Computed values

Compound, Method, Remark, Density [g/cm³], Young's modulus [GPa], Mean coordination of the cations, Mean bond length [Å], Formation energy [eV/atom]
amorphous Si₀.₈₄Ge₀.₁₆O₂, r2SCAN+rVV10, a learned potential made the glass, 2.549, 63.6, 4.02, 1.643, -2.76
amorphous Ga69Sn31 oxide, r2SCAN+rVV10, a learned potential made the glass, 5.768, 130, 5.06, 1.960, -1.91